Simulation summary

Compound, Theory, Remark, Shortest interatomic distance to Co at the equilibrium adsorption site (lowest in energy) [Å], "Vertical distance above the outermost atom of the clean surface, at the minimum-energy site [Å]", Bader charge in the ground-state adsorption site [e], "abs(ms) of the adatom from Hirshfeld partitioning, lowest-energy adsorption site [μ_B]"
a single Cu adatom on Co(0001) with Cu in a quarter of its top layer, RPBE, the added element's arrangement is assumed, 2.44, 1.75, -0.01, 0.09